Relaxed structures from a DFT study of Mn on Al's site at the Al core of the 30° Shockley partial in AlAs (F-43m)

They can include metastable forms and reference structures, such as a clean host or a free molecule. Learned potentials proposed many of the starting structures, and made any amorphous part.

The defect in the perfect supercell (Al287As288Mn, net moment 4 μB), relaxed in r2SCAN:
576
Lattice="20.8685 -19.675 0 20.8685 19.675 0 0 0 16.0646" pbc="T T T"
As 20.87 -17.214 0.001
Al 23.189 -16.396 0.001
As 16.232 -13.932 0.001
As 23.186 -13.937 0.001
Al 18.551 -13.114 0
Al 25.505 -13.12 0.001
As 11.593 -10.657 0
As 18.55 -10.655 0
As 25.503 -10.66 0.001
Al 13.912 -9.837 0
Al 20.869 -9.836 0
Al 27.822 -9.844 0.001
As 13.913 -7.378 0
As 20.872 -7.377 -0.001
Al 9.274 -6.56 0
Al 16.232 -6.558 0
Al 23.191 -6.558 -0.002
As 9.276 -4.101 0
As 16.233 -4.099 0
As 23.193 -4.099 -0.001
As 37.104 -4.086 0.002
Al 4.637 -3.282 0
Al 11.595 -3.28 0
Al 18.552 -3.278 -0.001
As 4.638 -0.823 0
As 11.595 -0.821 0
As 18.551 -0.819 -0.001
As 25.51 -0.822 -0.001
As 32.471 -0.825 -0.001
As 39.423 -0.814 0.001
Al 0.004 0.002 0.001
Al 6.957 -0.004 0
Al 13.913 -0.001 0
Al 20.87 0.001 -0.001
Al 34.787 0.007 0.001
As 6.955 2.454 0
As 13.912 2.458 0
As 20.869 2.46 0
As 27.827 2.456 -0.001
As 34.783 2.465 0.001
Al 9.274 3.273 0.001
Al 16.23 3.283 -0.001
Al 23.188 3.279 0
Al 30.145 3.277 -0.001
Al 37.102 3.284 0.001
As 9.272 5.73 0.001
As 23.186 5.738 0
As 30.144 5.737 -0.001
Al 11.59 6.551 0.003
Al 18.545 6.563 -0.001
Al 25.505 6.557 0
Al 32.462 6.559 0
As 11.583 9.007 0.002
As 25.504 9.016 0
Al 20.861 9.839 0
Al 27.823 9.836 0
Al 13.891 9.856 0.008
As 27.824 12.295 0
Al 16.204 13.13 0.007
Al 23.182 13.116 -0.001
As 23.187 15.575 0
Al 18.554 16.401 0.003
As 13.888 12.312 0.052
Al 19.71 -16.394 2.008
As 19.709 -13.935 2.008
As 26.664 -13.939 2.009
Al 15.072 -13.114 2.009
Al 22.028 -13.116 2.008
As 15.072 -10.655 2.008
As 22.027 -10.657 2.008
As 28.981 -10.662 2.01
Al 10.433 -9.838 2.008
Al 17.391 -9.836 2.008
Al 24.346 -9.838 2.009
As 10.434 -7.379 2.008
As 17.392 -7.377 2.008
As 24.351 -7.379 2.006
As 31.307 -7.384 2.017
Al 12.753 -6.559 2.008
Al 19.711 -6.557 2.007
Al 26.671 -6.561 2.005
Al 33.626 -6.561 2.048
As 5.797 -4.101 2.008
As 12.755 -4.1 2.008
As 19.712 -4.098 2.007
As 26.675 -4.101 2.004
As 33.628 -4.1 2.017
Al 8.116 -3.282 2.008
Al 15.073 -3.279 2.008
Al 22.032 -3.279 2.007
Al 28.999 -3.289 1.997
Al 35.944 -3.274 2.011
As 1.162 -0.82 2.009
As 8.116 -0.823 2.008
As 15.073 -0.82 2.008
As 22.03 -0.819 2.007
As 28.99 -0.827 2.004
As 35.943 -0.815 2.01
Al 3.48 -0.001 2.009
Al 10.435 -0.003 2.009
Al 17.392 0.001 2.007
Al 24.35 -0.001 2.006
Al 31.307 -0.003 2.006
Al 38.262 0.003 2.009
As 3.479 2.458 2.009
As 10.435 2.455 2.009
As 17.39 2.461 2.006
As 24.348 2.458 2.007
As 31.305 2.458 2.006
As 38.26 2.462 2.009
Al 5.797 3.276 2.008
Al 12.753 3.275 2.009
Al 19.709 3.281 2.007
Al 26.667 3.277 2.007
Al 33.623 3.282 2.009
As 12.752 5.734 2.01
As 19.706 5.741 2.007
As 26.665 5.737 2.008
As 33.621 5.741 2.009
Al 8.114 6.554 2.008
Al 15.068 6.558 2.008
Al 22.026 6.559 2.008
Al 28.983 6.557 2.007
As 15.065 9.018 2.009
As 22.024 9.018 2.007
As 28.983 9.016 2.008
Al 10.432 9.832 2.011
Al 17.382 9.842 2.007
Al 24.344 9.836 2.008
As 17.386 12.302 2.009
As 24.344 12.296 2.007
Al 19.706 13.119 2.008
Al 26.663 13.115 2.007
As 19.712 15.578 2.01
Al 22.03 16.396 2.009
As 20.869 -17.215 4.016
Al 23.188 -16.396 4.016
As 16.231 -13.934 4.016
As 23.187 -13.937 4.016
Al 18.55 -13.115 4.016
Al 25.505 -13.118 4.016
As 11.593 -10.656 4.016
As 18.549 -10.656 4.016
As 25.504 -10.659 4.016
Al 13.912 -9.836 4.016
Al 20.868 -9.837 4.016
Al 27.823 -9.84 4.016
As 13.913 -7.378 4.016
As 20.87 -7.377 4.015
As 27.823 -7.381 4.016
Al 9.274 -6.56 4.016
Al 16.232 -6.558 4.016
Al 23.19 -6.558 4.014
Al 30.141 -6.561 4.017
As 9.276 -4.101 4.016
As 16.234 -4.098 4.016
As 23.192 -4.099 4.014
As 30.147 -4.101 4.014
As 37.103 -4.097 4.018
Al 4.639 -3.281 4.016
Al 11.595 -3.281 4.016
Al 18.553 -3.278 4.016
Al 25.513 -3.281 4.012
Al 32.464 -3.275 4.016
As 4.639 -0.821 4.016
As 11.595 -0.822 4.016
As 18.552 -0.818 4.016
As 25.51 -0.821 4.014
As 32.464 -0.817 4.016
As 39.42 -0.818 4.016
Al 0.002 0.001 4.016
Al 6.957 -0.002 4.016
Al 13.914 -0.002 4.016
Al 20.871 0.001 4.016
Al 27.829 -0.004 4.012
Al 34.783 0.003 4.016
As 6.957 2.457 4.016
As 13.913 2.457 4.016
As 20.869 2.461 4.016
As 27.827 2.456 4.014
As 34.782 2.462 4.016
Al 9.275 3.276 4.016
Al 16.231 3.278 4.016
Al 23.188 3.279 4.016
Al 30.144 3.278 4.014
Al 37.1 3.281 4.016
As 9.274 5.735 4.016
As 16.23 5.738 4.016
As 23.186 5.738 4.016
As 30.143 5.738 4.015
Al 11.593 6.555 4.017
Al 18.548 6.56 4.016
Al 25.505 6.556 4.016
Al 32.461 6.559 4.016
As 11.593 9.013 4.018
As 18.546 9.02 4.015
As 25.503 9.016 4.016
Al 13.91 9.835 4.021
Al 20.865 9.838 4.016
Al 27.823 9.836 4.016
As 13.918 12.293 4.041
As 20.867 12.297 4.016
As 27.823 12.295 4.016
Al 16.232 13.119 4.021
Al 23.187 13.116 4.016
As 23.189 15.575 4.016
Al 18.552 16.397 4.017
Al 19.71 -16.395 6.024
As 19.709 -13.936 6.024
As 26.665 -13.938 6.024
Al 15.072 -13.115 6.024
Al 22.027 -13.117 6.024
As 15.071 -10.656 6.024
As 22.027 -10.657 6.024
As 28.983 -10.66 6.024
Al 10.433 -9.838 6.024
Al 17.39 -9.836 6.024
Al 24.345 -9.838 6.024
As 10.434 -7.379 6.024
As 17.392 -7.377 6.024
As 24.346 -7.379 6.023
As 31.3 -7.38 6.023
Al 12.753 -6.559 6.024
Al 19.711 -6.557 6.024
Al 26.664 -6.559 6.023
Al 33.616 -6.554 6.024
As 5.798 -4.101 6.024
As 12.755 -4.1 6.024
As 19.713 -4.098 6.024
As 26.668 -4.1 6.023
As 33.622 -4.095 6.023
Al 8.117 -3.281 6.024
Al 15.074 -3.28 6.024
Al 22.033 -3.279 6.024
Al 28.987 -3.281 6.022
Al 35.941 -3.277 6.024
As 1.161 -0.82 6.024
As 8.117 -0.822 6.024
As 15.074 -0.821 6.024
As 22.031 -0.819 6.024
As 28.986 -0.821 6.023
As 35.941 -0.817 6.024
Al 3.48 -0.001 6.024
Al 10.435 -0.002 6.024
Al 17.392 0.001 6.024
Al 24.35 -0.002 6.024
Al 31.303 0.003 6.023
Al 38.26 0.002 6.024
As 3.479 2.458 6.024
As 10.435 2.457 6.024
As 17.391 2.46 6.025
As 24.348 2.458 6.024
As 31.303 2.461 6.023
As 38.26 2.461 6.024
Al 5.797 3.277 6.024
Al 12.754 3.276 6.024
Al 19.709 3.281 6.025
Al 26.667 3.276 6.024
Al 33.622 3.282 6.024
As 12.753 5.735 6.024
As 19.707 5.741 6.025
As 26.665 5.736 6.024
As 33.621 5.741 6.024
Al 8.115 6.556 6.024
Al 15.071 6.555 6.025
Al 22.026 6.559 6.025
Al 28.983 6.557 6.024
As 15.072 9.012 6.026
As 22.024 9.018 6.025
As 28.983 9.016 6.024
Al 10.433 9.835 6.024
Al 17.389 9.838 6.026
Al 24.344 9.836 6.025
As 17.395 12.297 6.026
As 24.345 12.296 6.025
Al 19.711 13.118 6.025
Al 26.664 13.115 6.025
As 19.712 15.577 6.024
Al 22.03 16.396 6.024
As 20.869 -17.215 8.032
Al 23.188 -16.396 8.032
As 16.231 -13.934 8.032
As 23.187 -13.937 8.032
Al 18.55 -13.115 8.032
Al 25.505 -13.118 8.032
As 11.593 -10.656 8.032
As 18.549 -10.656 8.032
As 25.504 -10.659 8.031
Al 13.912 -9.836 8.032
Al 20.868 -9.837 8.032
Al 27.823 -9.84 8.031
As 13.913 -7.377 8.032
As 20.87 -7.377 8.032
As 27.822 -7.381 8.03
Al 9.274 -6.56 8.033
Al 16.232 -6.558 8.032
Al 23.189 -6.558 8.032
Al 30.139 -6.56 8.027
As 9.276 -4.101 8.032
As 16.234 -4.098 8.032
As 23.192 -4.099 8.033
As 30.146 -4.101 8.031
As 37.102 -4.096 8.03
Al 4.639 -3.281 8.032
Al 11.595 -3.281 8.032
Al 18.553 -3.278 8.032
Al 25.512 -3.281 8.034
Al 32.463 -3.274 8.028
As 4.639 -0.821 8.032
As 11.595 -0.822 8.032
As 18.552 -0.819 8.033
As 25.509 -0.821 8.033
As 32.464 -0.816 8.03
As 39.42 -0.818 8.032
Al 0.002 0.001 8.032
Al 6.957 -0.002 8.032
Al 13.914 -0.002 8.032
Al 20.871 0.001 8.032
Al 27.829 -0.004 8.034
Al 34.782 0.004 8.031
As 6.957 2.457 8.032
As 13.913 2.457 8.032
As 20.869 2.46 8.033
As 27.826 2.456 8.033
As 34.782 2.463 8.031
Al 9.275 3.276 8.032
Al 16.231 3.279 8.034
Al 23.188 3.279 8.033
Al 30.144 3.279 8.032
Al 37.1 3.282 8.032
As 9.274 5.735 8.032
As 16.229 5.739 8.035
As 23.186 5.738 8.033
As 30.143 5.738 8.033
Al 11.593 6.555 8.031
Al 18.547 6.56 8.035
Al 25.505 6.556 8.033
Al 32.461 6.56 8.032
As 11.592 9.013 8.03
As 18.545 9.021 8.037
As 25.504 9.016 8.033
Al 13.909 9.836 8.03
Al 20.865 9.838 8.035
Al 27.823 9.836 8.033
As 13.917 12.293 8.009
As 20.866 12.297 8.036
As 27.823 12.295 8.033
Al 16.231 13.12 8.03
Al 23.186 13.116 8.034
As 23.189 15.575 8.032
Al 18.552 16.398 8.031
Al 19.71 -16.394 10.04
As 19.709 -13.935 10.04
As 26.664 -13.939 10.04
Al 15.072 -13.114 10.04
Al 22.027 -13.116 10.04
As 15.072 -10.655 10.04
As 22.027 -10.657 10.04
As 28.981 -10.662 10.038
Al 10.433 -9.838 10.04
Al 17.391 -9.836 10.04
Al 24.345 -9.839 10.039
As 10.434 -7.379 10.04
As 17.392 -7.377 10.04
As 24.349 -7.379 10.041
As 31.302 -7.384 10.027
Al 12.753 -6.559 10.04
Al 19.711 -6.557 10.041
Al 26.669 -6.56 10.04
Al 33.619 -6.556 9.998
As 5.797 -4.101 10.04
As 12.755 -4.1 10.04
As 19.712 -4.098 10.04
As 26.674 -4.101 10.042
As 33.626 -4.096 10.028
Al 8.116 -3.282 10.04
Al 15.073 -3.279 10.04
Al 22.032 -3.279 10.041
Al 28.998 -3.288 10.048
Al 35.943 -3.274 10.037
As 1.162 -0.82 10.039
As 8.116 -0.823 10.04
As 15.073 -0.82 10.04
As 22.03 -0.819 10.041
As 28.99 -0.826 10.042
As 35.943 -0.815 10.038
Al 3.48 -0.001 10.04
Al 10.435 -0.003 10.04
Al 17.392 0.001 10.041
Al 24.35 -0.001 10.041
Al 31.306 -0.001 10.04
Al 38.261 0.003 10.04
As 3.479 2.458 10.04
As 10.435 2.455 10.039
As 17.39 2.461 10.043
As 24.348 2.458 10.041
As 31.305 2.459 10.041
As 38.26 2.462 10.04
Al 5.797 3.276 10.04
Al 12.753 3.275 10.04
Al 19.709 3.281 10.041
Al 26.667 3.277 10.041
Al 33.622 3.282 10.039
As 12.751 5.734 10.039
As 19.707 5.741 10.043
As 26.665 5.736 10.041
As 33.621 5.741 10.04
Al 8.114 6.554 10.04
Al 15.067 6.56 10.043
Al 22.026 6.559 10.041
Al 28.984 6.557 10.041
As 15.063 9.022 10.044
As 22.024 9.018 10.043
As 28.983 9.016 10.041
Al 10.431 9.832 10.037
Al 17.381 9.843 10.045
Al 24.344 9.836 10.041
As 17.382 12.303 10.045
As 24.344 12.296 10.043
Al 19.704 13.119 10.044
Al 26.663 13.115 10.041
As 19.712 15.578 10.039
Al 22.03 16.396 10.04
As 20.87 -17.214 12.048
Al 23.188 -16.396 12.048
As 16.232 -13.932 12.048
As 23.186 -13.937 12.048
Al 18.551 -13.114 12.048
Al 25.505 -13.12 12.047
As 11.593 -10.657 12.048
As 18.55 -10.655 12.048
As 25.502 -10.66 12.047
Al 13.912 -9.837 12.048
Al 20.869 -9.836 12.048
Al 27.822 -9.844 12.047
As 13.913 -7.378 12.048
As 20.871 -7.377 12.048
As 27.831 -7.384 12.047
Al 9.274 -6.56 12.048
Al 16.232 -6.558 12.048
Al 23.191 -6.558 12.049
Al 30.163 -6.579 12.05
As 9.276 -4.101 12.048
As 16.233 -4.099 12.048
As 23.193 -4.099 12.049
As 37.104 -4.083 12.047
Al 4.637 -3.282 12.048
Al 11.595 -3.28 12.048
Al 18.552 -3.278 12.048
Al 25.513 -3.282 12.049
As 4.638 -0.823 12.048
As 11.595 -0.821 12.048
As 18.552 -0.819 12.049
As 25.51 -0.822 12.049
As 32.47 -0.821 12.046
As 39.423 -0.814 12.047
Al 0.004 0.002 12.047
Al 6.957 -0.004 12.048
Al 13.913 -0.001 12.048
Al 20.87 0.001 12.048
Al 27.83 -0.005 12.05
Al 34.786 0.007 12.047
As 6.955 2.454 12.048
As 13.912 2.459 12.049
As 20.869 2.46 12.049
As 27.827 2.456 12.049
As 34.783 2.466 12.047
Al 9.274 3.272 12.047
Al 23.188 3.279 12.049
Al 30.145 3.277 12.049
Al 37.102 3.284 12.047
As 9.271 5.73 12.047
As 23.186 5.738 12.049
As 30.144 5.737 12.049
Al 11.589 6.55 12.046
Al 25.505 6.557 12.049
Al 32.462 6.559 12.048
As 11.581 9.006 12.046
As 25.504 9.016 12.049
Al 27.823 9.836 12.049
Al 13.887 9.855 12.049
As 13.883 12.315 11.994
As 27.824 12.295 12.049
Al 16.203 13.134 12.05
As 23.187 15.575 12.049
Al 18.554 16.402 12.046
As 30.167 -4.114 12.053
Al 32.489 -3.288 12.051
Al 16.229 3.283 12.05
As 16.226 5.744 12.052
Al 18.545 6.563 12.05
As 18.541 9.023 12.053
Al 20.861 9.839 12.05
As 20.86 12.298 12.053
Al 23.182 13.116 12.05
Al 19.716 -16.387 14.056
As 19.712 -13.93 14.056
As 26.655 -13.95 14.056
Al 15.072 -13.115 14.056
Al 22.03 -13.114 14.056
As 15.072 -10.656 14.056
As 22.029 -10.655 14.056
As 28.957 -10.689 14.056
Al 10.433 -9.838 14.056
Al 17.391 -9.836 14.056
Al 24.348 -9.837 14.056
As 10.434 -7.379 14.056
As 17.392 -7.377 14.056
As 24.353 -7.378 14.056
As 31.297 -7.447 14.05
Al 12.753 -6.559 14.056
Al 19.711 -6.557 14.056
Al 26.675 -6.561 14.055
Mn 33.619 -6.555 14.058
As 5.797 -4.101 14.056
As 12.754 -4.1 14.056
As 19.712 -4.098 14.056
As 26.677 -4.102 14.056
As 33.682 -4.068 14.05
Al 8.116 -3.281 14.056
Al 15.073 -3.279 14.056
Al 22.032 -3.279 14.056
Al 29.001 -3.29 14.055
Al 35.967 -3.233 14.057
As 1.159 -0.821 14.056
As 8.116 -0.822 14.056
As 15.073 -0.82 14.056
As 22.03 -0.819 14.056
As 28.992 -0.828 14.056
As 35.961 -0.783 14.056
Al 3.478 -0.004 14.056
Al 10.435 -0.002 14.056
Al 17.391 0.001 14.056
Al 24.35 -0.001 14.056
Al 31.31 -0.006 14.056
Al 38.276 0.02 14.056
As 3.475 2.454 14.056
As 10.434 2.456 14.056
As 17.39 2.461 14.057
As 24.348 2.458 14.056
As 31.306 2.456 14.056
As 38.267 2.475 14.056
Al 5.793 3.269 14.056
Al 12.753 3.278 14.056
Al 19.708 3.281 14.057
Al 26.667 3.277 14.056
Al 33.623 3.281 14.056
As 12.75 5.737 14.057
As 19.706 5.741 14.057
As 26.665 5.737 14.056
As 33.622 5.74 14.056
Al 8.104 6.535 14.056
Al 15.063 6.572 14.057
Al 22.025 6.559 14.057
Al 28.984 6.557 14.056
As 15.052 9.036 14.059
As 22.024 9.018 14.057
As 28.983 9.016 14.057
Al 10.402 9.795 14.057
Al 17.374 9.848 14.057
Al 24.343 9.836 14.057
As 17.365 12.308 14.059
As 24.344 12.296 14.057
Al 19.691 13.118 14.057
Al 26.663 13.115 14.057
As 19.707 15.578 14.057
Al 22.026 16.394 14.057
As 27.835 -7.384 16.062
Al 30.169 -6.58 16.058
As 30.168 -4.115 16.056
Al 25.513 -3.282 16.062
Al 32.492 -3.292 16.058
Al 27.83 -0.005 16.062
As 16.226 5.743 16.062
As 18.541 9.023 16.062
As 20.861 12.298 16.062
